Calculated properties

Ca2MgCu4Si3 (P-4m2) by r2SCAN → NN Cu–Si separation 2.32 Å, NN Mg–Cu separation 2.50 Å, NN Ca–Si separation 3.10 Å
SnTeSe3 (P6_3mc) by r2SCAN+rVV10 → Sn 5s orbital occupancy per atom 1.8, barycentre of the filled part of the Sn 5s band referenced to the Fermi energy -6.12 eV, Sn 5p orbital occupancy per atom 1.9, Te 5s orbital occupancy per atom 2.0, barycentre of the filled part of the Te 5s band referenced to the Fermi energy -12.03 eV, Te 5p orbital occupancy per atom 3.3
Fe3Ni4 (I4/mmm) by r2SCAN → volume per atom 11.2 Å³/atom
In2GaNpCl6 (R3) by r2SCAN+rVV10 → Np spin moment magnitude (with SOC) 3.53 μ_B, total spin magnetization with SOC 3.88 μB per formula unit
CaSi2 (calcium disilicide) (P4_332) by r2SCAN → Vzz(Ca) 2.36 ×10²¹ V/m², EFG asymmetry (Ca) 0.00, magnitude of the Ca quadrupole coupling constant 2.33 MHz, highest nuclear quadrupole resonance frequency of calcium 0.500 MHz, Vzz(Si) -2.97 ×10²¹ V/m², EFG asymmetry (Si) 0.00
RhPd5Sn2 (Pbam) by r2SCAN → Rh 4d orbital occupancy per atom 8.4, barycentre of the filled part of the Rh 4d band referenced to the Fermi energy -1.96 eV, Pd 4d orbital occupancy per atom 9.3, barycentre of the filled part of the Pd 4d band referenced to the Fermi energy -2.77 eV, Sn 5s orbital occupancy per atom 1.4, barycentre of the filled part of the Sn 5s band referenced to the Fermi energy -7.55 eV
K2HBO2 (Cmc2_1) by r2SCAN with spin–orbit coupling → energy separation of the spin-split valence bands 2 meV, spin splitting ΔCB 1 meV
Sr3Zn2In2Ge4 (P-3m1) by r2SCAN → stiffness coefficient c11 119 GPa, stiffness coefficient c12 26.3 GPa, stiffness coefficient c13 24.2 GPa, stiffness coefficient c33 73.4 GPa, stiffness coefficient c44 29.4 GPa, stiffness coefficient c14 -1.5 GPa
TaNiRhPd (Pmmm) by r2SCAN → NN Ni–Pd separation 2.65 Å, NN Ta–Rh separation 2.65 Å
LaTaO4 (lanthanum tantalate) (I4_1/a) by r2SCAN → electron mass m* in the basal (ab) plane 2.4 m₀, electron effective mass along c 16 m₀
YbCuGe (P6_3/mmc) by r2SCAN → logarithmic derivative of the magnetic moment with respect to volume -0.98, modulus of hydrostatic compression 60.1 GPa
Pd4Pt2Bi (C2/m) by r2SCAN → theoretical band gap 0.00 eV
MgTa3B8 (P6/mmm) by r2SCAN → lightness in the CIE L*a*b* color space 78, CIELAB a* 8, CIELAB b* 4, C* 9
Na2S2O3 (sodium thiosulfate) (P2_1/c) by r2SCAN → mean net atomic charge of Na from Bader analysis 0.89 e, mean net atomic charge of S from Bader analysis 1.27 e, mean net atomic charge of O from Bader analysis -1.44 e
TiIrBi (F-43m), 193Ir Mössbauer effect by r2SCAN → Ir isomer shift δ (vs. Ir metal) 0.40 mm/s, Mössbauer quadrupole splitting of iridium 0.00 mm/s
NiAu2(NH3)2(CN)4 (C2/c) by r2SCAN+rVV10 shifted to the HSE06 gap → n (E ∥ b, λ = 589 nm) 1.89, n(589 nm) nearly ⊥ bc 2.07, 589 nm refractive index for polarization 6° off the c-axis 2.80